Calculated properties

Calculations on C11b MoSi2 with Mg substituted on Mo sites at the (112)[1-10] symmetric tilt grain boundary (one solute atom per 0.82 nm²) with DFT (r2SCAN) (remark: not checked against measurements) yield a segregation energy from a substitutional site in bulk MoSi2 (negative if bound) (most stable site) of -1.42 eV.
With DFT (r2SCAN), we obtain for B substituting for Si at the tetragonal MoSi2(110)/Ti-terminated TiN(111) coincidence interface (substituting for Si 3.5 Å from the interface plane, one solute atom per 0.71 nm², matched at 4:9 surface cells, rotated by 0.1°, TiN strained by 0.9% and 0.6%) (remark: not checked against measurements; an idealized interface, with no sites tried inside the TiN) a segregation energy from a substitutional site in bulk MoSi2 (negative if bound) of -0.28 eV.
With DFT (r2SCAN), we obtain for Si-site S at the commensurate MoSi2(110)/TaN(0001) heterointerface, with tetragonal MoSi2 and N-terminated TaN of WC type (substituting on the most open Si site, one solute atom per 0.71 nm², matched at 4:9 surface cells, rotated by 0.1°, TaN strained by 2.8% and 2.5%) (remark: not checked against measurements; an idealized interface, with no sites tried inside the TaN) a segregation energy from a substitutional site in bulk MoSi2 (negative if bound) of -1.52 eV.
Calculations on Si substituting for Mo at the coincidence interface of tetragonal MoSi2(110) with Si-terminated 3C-SiC(111) (substituting for Mo 1.2 Å from the interface plane, one antisite atom per 0.71 nm², matched at 4:9 surface cells, rotated by 0.1°, SiC strained by -2% and -2.3%) with DFT (r2SCAN) (remark: not checked against measurements; an idealized interface, with no sites tried inside the SiC) yield a segregation energy from a substitutional site in bulk MoSi2 (negative if bound) of -3.18 eV.